- CuNbF8 (Cmmm): r²SCAN+rVV10 largest atomic moment 1.08 μB, magnetisation 0.19 T
- orthorhombic calcium lanthanum manganese oxide Ca2LaMn2O7 (No. 36): r²SCAN (remark: the magnetic order is undecided) largest atomic moment 2.87 μB, magnetisation 0.00 T, size of the spin polarisation at Fermi level 0.00 %, lead of parallel spins over the best other order -1 meV per magnetic atom
- cubic cobalt sulfide Co3S4 (No. 227): r²SCAN largest atomic moment 2.00 μB, magnetisation 0.00 T, lead of parallel spins over the best other order -128 meV per magnetic atom
- triclinic chromium vanadium fluoride CrV5F24 (No. 2): r²SCAN+rVV10 (remark: the magnetic order is undecided) largest atomic moment 1.62 μB
- Ta14Te7Se19 (R3): r²SCAN+rVV10 largest atomic moment 0.24 μB, magnetisation 0.00 T, size of the spin polarisation at Fermi level 0.00 %, lead of parallel spins over the best other order -7 meV per magnetic atom
- NaCrV4O12 (P-1): r²SCAN+U largest atomic moment 2.38 μB, magnetisation 0.00 T, lead of parallel spins over the best other order -1 meV per magnetic atom
- cubic thallium cobalt oxide Tl2Co2O7 (No. 227): r²SCAN largest atomic moment 0.84 μB, magnetisation 0.00 T
- triclinic titanium fluoride Ti7F27 (No. 1): r²SCAN+U+rVV10 (remark: the magnetic order is undecided) largest atomic moment 0.60 μB
- orthorhombic CuNb2O6: r²SCAN largest atomic moment 0.69 μB, magnetisation 0.00 T, lead of parallel spins over the best other order -5 meV per magnetic atom
- monoclinic BaGd7Sc8HO15 (No. 8): r²SCAN (remark: the magnetic order is undecided) largest atomic moment 6.87 μB, magnetisation 0.14 T, lead of parallel spins over the best other order -4 meV per magnetic atom
- cubic CaNi7Pt48Zn7Sn (No. 216): r²SCAN (remark: the magnetic order is undecided) largest atomic moment 1.19 μB, magnetisation 0.15 T, size of the spin polarisation at Fermi level 0.00 %
- tetragonal NaHf2V2Ge2O (No. 129): r²SCAN largest atomic moment 0.91 μB, magnetisation 0.00 T, size of the spin polarisation at Fermi level 0.00 %, lead of parallel spins over the best other order -13 meV per magnetic atom
- triclinic Hg10Zn6TcO17(OH) (No. 1): r²SCAN (remark: the magnetic order is undecided) largest atomic moment 1.66 μB, magnetisation 0.00 T, size of the spin polarisation at Fermi level 0.00 %, lead of parallel spins over the best other order -1 meV per magnetic atom
- monoclinic intermetallic Mn5Fe2 (No. 15): r²SCAN largest atomic moment 3.58 μB, magnetisation 0.00 T, size of the spin polarisation at Fermi level 0.00 %
- monoclinic titanium vanadium manganese carbide Ti6VMnC8 (No. 10): r²SCAN largest atomic moment 2.43 μB, magnetisation 0.00 T, size of the spin polarisation at Fermi level 0.00 %, lead of parallel spins over the best other order -16.5 meV per magnetic atom
- orthorhombic CaCdFeGaO5 (No. 19): r²SCAN largest atomic moment 3.79 μB, magnetisation 0.00 T, lead of parallel spins over the best other order -229 meV per magnetic atom
- tetragonal copper oxide CuO (No. 84): r²SCAN+U largest atomic moment 0.66 μB, magnetisation 0.00 T, lead of parallel spins over the best other order -34 meV per magnetic atom; vs lab value: CuO (C2/c): ordered moment 0.6 μB (for Cu, approximate)
- Mn3Po(SeO3)8 (P-1): HSE (remark: the magnetic order is undecided) largest atomic moment 2.60 μB, magnetisation 0.06 T, lead of parallel spins over the best other order 0.0 meV per magnetic atom
- Li3Mn2N2 (Pmma): r²SCAN largest atomic moment 3.17 μB, magnetisation 0.00 T, size of the spin polarisation at Fermi level 0.00 %, lead of parallel spins over the best other order -245 meV per magnetic atom
- monoclinic Ti5Sn17Sb2O48 (No. 5): r²SCANh largest atomic moment 0.67 μB, magnetisation 0.03 T
- Ni6CuGe (Fm-3m): r²SCAN largest atomic moment 0.46 μB, magnetisation 0.34 T, size of the spin polarisation at Fermi level 47 %, lead of parallel spins over the best other order 33 meV per magnetic atom
- Cs3In2B4N4 (P3m1): r²SCAN+rVV10 largest atomic moment 0.07 μB, magnetisation 0.00 T, size of the spin polarisation at Fermi level 6 %, lead of parallel spins over the best other order 11 meV per magnetic atom
- Ti2CrOs3 (P-3m1): r²SCAN largest atomic moment 2.29 μB, magnetisation 0.00 T, size of the spin polarisation at Fermi level 0.00 %, lead of parallel spins over the best other order -73 meV per magnetic atom
- tetragonal hafnium cobalt boride HfCo4B4 (No. 142): r²SCAN (remark: the magnetic order is undecided) largest atomic moment 0.74 μB, magnetisation 0.00 T, size of the spin polarisation at Fermi level 0.00 %, lead of parallel spins over the best other order -1 meV per magnetic atom